Simulation summary

Ge2In2Te5 [P-3m1] by HISS -> calculated band gap 0.00 eV
AlGaTe3 [Cc], +2% biaxial strain in the (100) plane, other dimensions held by LAK -> calculated smallest direct gap 1.090 eV
L12 Ni3Si by HSE -> lowest optical phonon at the zone centre (negative if imaginary) 207.8 cm⁻¹
trigonal KTlS [No. 156], in the unit cell of RbTlS by HSE -> calculated band gap 2.14 eV
rhombohedral ordered PbSe0.75Te0.25 [No. 160] by HSE -> calculated smallest direct gap 1.763 eV
rhombohedral HgZn4SSe4 [No. 160] by Stillinger-Weber (force field) -> shear modulus (Hill average) 26.33 GPa, Young's modulus (Hill average) 69.65 GPa, elastic constant C11 99.89 GPa, elastic constant C12 47.25 GPa, elastic constant C13 46.00 GPa, elastic constant C33 111.1 GPa
tetragonal BeMgGe2As4 [No. 121] by rVV10 -> formation energy -0.17 eV per atom
tetragonal GaAl2P2Sb [No. 119], +1% equibiaxial strain in (001) by r²SCAN (remark: without LO-TO splitting) -> highest zone-center phonon 415 cm⁻¹
monoclinic Sb3GaP4 [No. 6] by SevenNet-0 (machine-learned potential) -> formation energy 0.06 eV per atom
cubic ZnPd2In [No. 225] by PET-OMat-S (machine-learned potential) -> volume 16.3 Å³ per atom
Pb6S2Te3Se [Amm2] by GGA-PBEsol -> formation energy -0.41 eV per atom
rhombohedral SnHg2Zn2Te5 [No. 160] by r²SCAN -> electron effective mass 0.08 electron masses
rhombohedral Rb4AgH5 [No. 166], in the unit cell of Rb4KH5 by r²SCAN -> mean distance to the nearest neighbour 2.935 Å, mean distance from the Ag site to its 6 nearest neighbours 2.608 Å
monoclinic LiHIBr [No. 8] by r²SCAN -> static dielectric constant 4.9
monoclinic Ba4Zn2As3P [No. 8] by HSE -> volume 30.2 Å³ per atom
L21 VRu2Ga by SCAN -> calculated band gap 0.00 eV